- ferroelectric lithium niobate(11-20) surface in #161, thickness t = 7.7 Å: GGA-PBEsol mean nearest-neighbor separation 1.883 Å, slab thickness between the outermost nuclei 7.948 Å, minimum atomic pair distance r_min 1.759 Å
- FeCo2 in Cmcm, (001) surface, 10.2 Å film: GGA-PBEsol mean nearest-neighbor separation 2.411 Å, slab thickness between the outermost nuclei 8.353 Å, minimum atomic pair distance r_min 2.380 Å
- PTeAsSe2 in #8, two-dimensional (2D) nanosheet, 1L nanosheet: PBE+D3(BJ) mean nearest-neighbor separation 2.509 Å, vertical distance between the top and bottom atoms 5.554 Å, unit-cell parameter a 3.745 Å, lattice parameter b 9.542 Å
- Hf2Au(1 1 0) surface in #139, thickness t = 6.8 Å: GGA-PBEsol mean nearest-neighbor separation 2.855 Å, slab thickness between the outermost nuclei 4.441 Å, minimum atomic pair distance r_min 2.844 Å
- NbPSe in Immm, (100) surface, 8.6 Å film: GGA-PBEsol mean nearest-neighbor separation 2.448 Å, slab thickness between the outermost nuclei 8.002 Å, minimum atomic pair distance r_min 2.214 Å
- rock-salt thorium mononitride(0 0 1) surface, thickness t = 5.1 Å: r2SCAN meta-GGA mean nearest-neighbor separation 2.246 Å, slab thickness between the outermost nuclei 2.655 Å, minimum atomic pair distance r_min 2.246 Å
- LiBeAs in P4/nmm, (100) surface, 5.6 Å film: GGA-PBE mean nearest-neighbor separation 2.362 Å, slab thickness between the outermost nuclei 4.085 Å, minimum atomic pair distance r_min 2.186 Å
- CV2, (10-10) film, about 10 Å thick, with Nb for the outermost V: GGA-PBEsol mean nearest-neighbor separation 2.010 Å, vertical distance between the top and bottom atoms 8.953 Å, distance from a substituted site to the nearest host atom in the film 2.062 Å